Ti8C2N3 [C2/m, monoclinic]; PET-OMAD-S (machine-learned potential); polycrystalline shear modulus in the Voigt-Reuss-Hill approximation: 109.2 GPa; E_Hill: 272.3 GPa; Poisson's ratio from the Hill-averaged bulk and shear moduli: 0.247; longitudinal sound velocity vl (polycrystalline): 8.094 km s⁻¹; transverse sound velocity vt of the polycrystalline aggregate: 4.694 km s⁻¹; θD from elastic constants: 685.7 K
Ru2RhCo2Al5 [Pm]; optB88-vdW (remark: doubtful: it includes the strain energy of another functional's geometry); enthalpy of mixing ΔH_mix from the P2/m end members Ru3Co2Al5 and Rh3Co2Al5: -18.10 meV atom⁻¹
Rh2Pt4In3Sn5 [Pm, monoclinic]; PET-OMat-S (machine-learned potential); formation energy per atom: -0.45 eV per atom
CsKI2O6 [Pm, monoclinic]; DFT (r2SCAN); density: 4.543 g/cm³; mean nearest-neighbour (NN) spacing: 2.065 Å; lattice constant a: 4.548 Å; cell length b: 6.454 Å; cell length c: 6.500 Å; lattice parameter β (conventional cell): 91.73 degrees
HfZr2CN2 [I4/mmm], O substituting for C, 1 in 5; AM05 (remark: doubtful: it includes the strain energy of another functional's geometry); substitutional energy: -3.10 eV
CrAsTe(100) surface [Pca2_1, orthorhombic], t_film = 12.6 Å; DFT (PBEsol); maximum atom-resolved spin moment: 2.929 μ_B
orthorhombic SrSnO3(001) surface [Pnma, orthorhombic], t_film = 11.4 Å; hybrid DFT (HSE06); calculated band gap: 2.94 eV; vs experiment: bulk SrSnO3 (orthorhombic, Pnma): optical gap 3.88 eV (powder, UV-Vis reflectance)
Pt5SSe9 [P3m1, trigonal]; rVV10; density of states within about 0.4 eV of the Fermi energy: 0.280 states/eV per atom
TaRh3 [P63/mmc], (0001) surface, 13.3 Å film; hybrid DFT (HSE06); calculated band gap: 0.00 eV
GeSi3C3Sn [P1], neutral Si vacancy (site 6 of 6), 32-atom cell; DFT-LDA; density of states within about 0.4 eV of the Fermi energy: 0.181 states/eV per atom
YCuSi3 [P2/m, monoclinic]; DFT (PBEsol); V/N: 16.6 A^3/atom
KBaHgSb(110) surface [F-43m, cubic], t_film = 5.8 Å; DFT (PBEsol); calculated band gap: 0.81 eV
CrMn2Ni [Fm-3m, cubic]; DFT (r2SCAN) (remark: doubtful); polycrystalline shear modulus in the Voigt-Reuss-Hill approximation: 55.29 GPa; E_Hill: 145.8 GPa; C11: 174.1 GPa; C12: 113.2 GPa; C44: 82.35 GPa; Poisson's ratio from the Hill-averaged bulk and shear moduli: 0.318
NbWSi2C4 [P3m1, trigonal], B incorporated on the C sublattice (B_C) (next to 1 Si and 3 W), 1 out of 16; hybrid DFT (HSE06); substitutional energy: 0.55 eV
MgTi2Nb(110) surface [P4/mmm, tetragonal], t_film = 4.7 Å; DFT (r2SCAN); mean nearest-neighbour (NN) spacing: 2.633 Å; slab thickness between the outermost nuclei: 3.718 Å; closest atom–atom distance: 2.528 Å
CdNb2O6 [C2/m, monoclinic]; DFT (PBEsol); static relative permittivity: 17.3